Computed values

harmonic transition-state theory on rev-vdW-DF2 run on SiH3Cl(ads) → SiH2Cl(ads) + H(ads) on iPr-amd-precovered (1.3 nm⁻²) Ni/Si-terminated NiSi(111), 1.54 nm² cell, iPr-amd: N,N'-diisopropylacetamidinate (remark: this method missed its lab check on clean surfaces' barriers; an adsorbed state may be short-lived; getting through the layer probably has a higher barrier; no saddle, as the path falls straight to the products) finished: lg(k_fwd/s⁻¹) at 200 °C = 9.9, lg(k_fwd/s⁻¹) at 300 °C = 10.1, lg(k_fwd/s⁻¹) at 400 °C = 10.3
r²SCAN+rVV10 run on bare α-Al2O3(0001), band of the antisymmetric Al-O stretch of O bonded to three Al and Mo (2 modes per cell) at the reacting site after the step MoCl5 → MoCl4* + Cl*, 1.4 nm² cell (remark: such values missed their lab check in r2SCAN+rVV10; the product may have lower forms; less sure, as it couples to atoms that were held) finished: harmonic vibrational frequency of the band's lowest mode = 707 cm⁻¹, upper end of the band's harmonic frequency range = 740 cm⁻¹
r²SCAN+rVV10 run on O3≡Si• dangling bond near the SiO2/Si0.5Ge0.5(001) interface, with the Si0.5Ge0.5 pseudomorphically strained to Si, 3.6 Å into the amorphous SiO2 from interface 2, total charge 0, reaction: Si-Cl + H2O → Si-OH + HCl (remark: one path at one site in one model; not checked against measurements) finished: activation energy for the reverse reaction, Ea,r = 1.31 eV
optB88-vdW on rev-vdW-DF2 geometries run on bare Ir(111), ordered monolayer of the phosphonic acid C2H7O3P (R-PO(OH)2 → RPO3H* + ½ H2, R = ethyl), 4.49 molecules per nm², 2 per cell (remark: this kind of calculation missed its lab check; such changes were mostly too negative; noisy by about 0.05 eV) finished: ΔWF upon coating = -2.38 eV
rev-vdW-DF2 run on OH-terminated α-cristobalite SiO2(101) with 4.9 single Si-OH groups per nm², band of the O-H stretch of OH bonded to Hf (the 2nd highest in wavenumber of 3 such; one mode per cell) at the reacting site before the step Hf-O-H* + GaMe3 → Hf-O-GaMe2* + CH4 (earlier: HfCl4 binds at O-H and loses Cl as HCl, then H2O replaces the grafted group's Cl with OH, releasing HCl (three times)), slab model with a cell area of 1.6 nm² (remark: not checked against measurements) finished: infrared intensity I⊥ (per cell, field perpendicular to the surface plane) = 0.6 km/mol
RPBE//rev-vdW-DF2 run on reaction of adsorbed Al(CH3)3Cl with adsorbed Rh(CO)2 to form adsorbed Al(CH3)2Cl and Rh(CH3)(CO)2 on Rh(100) (remark: the path may rise further; a lower minimum lies just before the saddle; only an estimate, as no saddle converged; further bonds break past the saddle) finished: activation energy relative to the separately adsorbed reactants = 0.76 eV
rev-vdW-DF2 run on hydroxylated (0001) face of wurtzite-phase ZnO with bridging OH at an areal density of 5.6 nm⁻², band of the bend of OH bonded to three Zn (the higher in wavenumber of 2 such; 4 modes per cell) at the reacting site before the step O-H* + HfCl4 → O-HfCl3* + HCl, slab model with a cell area of 1.1 nm² (remark: not checked against measurements; the slab has an unscreened polarization field) finished: infrared intensity I⊥ (per cell, field perpendicular to the surface plane) = 2.5 km/mol
r²SCAN on HSE06 geometries run on bixbyite In2O3, Ti_In–Mg_In center, charge +1, spin 1/2, on the In site with 6 O at a mean 2.18 Å and the In site with 6 O at a mean 2.19 Å, about C1 symmetry, nucleus: In with 6 O at 2.15 to 2.32 Å, 3.65 Å from the atom with the most spin (remark: a lower, rearranged state exists) finished: CQ(¹¹⁵In) = 170 MHz, local spin population from Voronoi analysis = -0.002 electrons
harmonic transition-state theory on RPBE//rev-vdW-DF2 run on Si2Cl6* → SiCl2SiCl3* + Cl* on CoSi2(111), Si-terminated, 3.4 acac nm⁻² precoverage, 1.49 nm² cell, acac: acetylacetonate (remark: the surface itself rearranges; the layer rearranges into a lower form than its reference; the layer has a lower arrangement that the search missed; counts from the reactant's rearranged layer; the top may be too high, as its layer is in a higher form than the reactant's; the barrier may be too low, as DFT didn't follow the whole path; may be too fast, as any rise to the separated fragments isn't counted; the reactant is unbound in this method, so this means little) finished: lg(k_fwd/s⁻¹) at 200 °C = -6.8, lg(k_fwd/s⁻¹) at 300 °C = -3.4, lg(k_fwd/s⁻¹) at 400 °C = -0.9
HSE06 on r²SCAN geometries run on amorphous In-Zn oxide (In:Zn = 1:1), O atom (bonded to 1 In and 2 Zn; 3.49 Å from the defect) at interstitial H (charge -1; as H on metal; nearest metals Zn at 1.7 Å, In at 1.9 Å, Zn at 2.9 Å, Zn at 3.3 Å and Zn at 3.4 Å) (remark: such values missed their lab check; a learned potential made the glass; usually not the lowest form at this charge; includes a lasting rearrangement of the glass) finished: nuclear quadrupole coupling constant C_Q of ¹⁷O = 5.31 MHz
HSE06 run on w-AlN, Mg_Al–Mg_Al center, charge -1, spin 1/2, about Cs symmetry, nucleus: N with 3 Al at 1.85 to 1.87 Å and 1 Mg at 2.06 Å, 3.12 Å from the atom with the most spin finished: net p-electron spin within the atom's projector augmented-wave sphere = 0.057 electrons
r²SCAN-D4//ωB97X-D3(BJ) run on gas-phase ion-pair formation e⁻ + PtCpMe3 → PtMe3⁺ + Cp⁻ + e⁻ (remark: not checked against measurements) finished: thermochemical threshold at 0 K = 7.82 eV